Simulation summary

r2SCAN gives orthorhombic Sc3Zn11 (space group Immm) a G of 37 GPa and a modulus of elasticity of 99 GPa.